DFT results

According to DFT (PBEsol), Cr₂Te₃ (R3̄) (ε_biax = +1% in the (112̄0) plane) has a strain perpendicular to the (112̄0) plane of -0.707 %. At the r2SCAN meta-GGA level, wurtzite AlP (P63mc) (-3.6% biaxial strain in the (11-20) plane) shows a strain perpendicular to the (112̄0) plane of 2.791 %. At the DFT (PBE) level, hcp Ir (P6₃/mmc) (ε_biax = +3% in the (112̄0) plane) shows a strain perpendicular to the (112̄0) plane of -1.806 %. At the DFT (PBEsol) level, Ti₂InC MAX phase (ε_biax = -1.5% in the (112̄0) plane) shows a strain perpendicular to the (112̄0) plane of 0.703 %.